Computed values

crystal; case; functional; remark; mean harmonic wavenumber weighted by IR intensity [cm^-1]
α-cristobalite SiO2(101) with 4.9 single silanols per nm²; band of the symmetric C-H stretch of CH3 bonded to N (6 modes per cell) at the reacting site after the step O-H* + Mo(NMe2)4 → O-Mo(NMe2)3* + HNMe2, 1.6 nm² cell; rev-vdW-DF2; "such values missed their lab check in r2SCAN+rVV10; the product may have lower forms"; 2882